Calculated properties

| Formula | Space group | System | Method | Remark | Formation energy E_f [eV] |
|---|---|---|---|---|---|
| AgZnBi | #12 | neutral point defect Bi_Ag, 24 atoms per supercell, pure elements as reference | hybrid DFT (HSE06) | doubtful: it includes the strain energy of another functional's geometry | 1.38 |
| LaSnBi2 | #123 | neutral point defect He_i, 32 atoms per supercell, pure elements as reference | AM05 | doubtful: it includes the strain energy of another functional's geometry | 1.39 |
| In4PAs2Sb | #1 | neutral point defect V_In (next to 2 As and 2 Sb), 32 atoms per supercell, pure elements as reference | DFT (r2SCAN) | - | 2.68 |
| La2H5 | #141 | neutral point defect C_i, 28-atom supercell, H-rich conditions | hybrid DFT (HSE06) | doubtful: it includes the strain energy of another functional's geometry | 1.56 |
| TiCo8 | I4/mmm | neutral Co vacancy (next to 11 Co and 1 Ti), 27-atom cell, Ti-rich | SOGGA | doubtful: it includes the strain energy of another functional's geometry | 2.30 |
| PtPd4Cu3 | #51 | neutral point defect Pd_Pt, 32 atoms per supercell, pure elements as reference | DFT (PBEsol) | - | 0.10 |
| Cd5ZnS5Se | #8 | neutral point defect V_Cd (site 2 of 5), 36 atoms per supercell, pure elements as reference | PBEsol+D3(BJ) | doubtful: it includes the strain energy of another functional's geometry | 4.19 |
| TiSnS4 | #156 | neutral point defect S_i, 36 atoms per supercell, pure elements as reference | DFT-LDA | doubtful: it includes the strain energy of another functional's geometry | 0.08 |
| Ti5Ta3C4 | #160 | neutral point defect V_Ti (site 3 of 3), 24 atoms per supercell, pure elements as reference | r2SCAN+SOC | doubtful: it includes the strain energy of another functional's geometry | 4.57 |
| BaSrBiF2 | #107 | neutral point defect F_i, 25 atoms per supercell, pure elements as reference | DFT (PBEsol) | doubtful: a reported test of magnetic order or of stability may not show what is said of it | -3.99 |
| caesium hexafluoroiridate(IV) | #225 | neutral point defect V_Cs, 36 atoms per supercell, pure elements as reference | DFT (PBEsol) | - | 4.28 |
| HfZrTiTe6 | #156 | neutral point defect V_Hf, 36 atoms per supercell, pure elements as reference | r2SCAN+D3(BJ) | - | 4.96 |
| TaNb2Mo3 | Pmma | neutral Nb-on-Ta antisite, 24-atom cell, from the pure elements | DFT (r2SCAN) | - | 0.04 |
| MgCoNi2N | P4/mmm | neutral Co vacancy, 30-atom cell, from the pure elements | DFT (PBEsol) | - | 0.52 |
| CaLaAgSe3 | P21/m | neutral Ca vacancy, 24-atom cell, from the pure elements | DFT (PBEsol) | - | 5.51 |
| Y8As4P3S | #166 | neutral point defect As_P, 32 atoms per supercell, pure elements as reference | hybrid DFT (HSE06) | doubtful: it includes the strain energy of another functional's geometry | 0.13 |
| ordered Ge3.5Si2.5C | #160 | neutral point defect V_Ge (site 7 of 7), 42 atoms per supercell, pure elements as reference | hybrid DFT (HSE06) | doubtful: it includes the strain energy of another functional's geometry | 3.11 |
| Ba4Mg5La | #123 | neutral point defect H_i, 40 atoms per supercell, pure elements as reference | DFT (PBEsol) | - | -0.58 |
| Ti2Pt2NiCuZn2 | #115 | neutral point defect V_Ni, 32 atoms per supercell, pure elements as reference | DFT (r2SCAN) | - | 0.44 |
| PbSnSeTe | P2/m | neutral Pb-on-Sn antisite, 32-atom cell, from the pure elements | DFT (r2SCAN) | - | -0.67 |
| CoGa4Al | #140 | neutral point defect Al_Ga, 24 atoms per supercell, pure elements as reference | PET-MAD-S 1.6 (machine-learned potential) | - | -0.16 |
| Ru2CoPtAl4 | #65 | neutral point defect V_Co, 32 atoms per supercell, pure elements as reference | BEEF-vdW | doubtful: it includes the strain energy of another functional's geometry | 1.34 |
| Na2GeHfSe4 | P2/m | neutral Na vacancy (site 2 of 2), 32-atom cell, from the pure elements | PET-OMAD-S (machine-learned potential) | - | 1.67 |
| Mg2Rh3Ge2 | #166 | neutral point defect V_Ge, 28 atoms per supercell, pure elements as reference | DFT (r2SCAN) | - | 2.84 |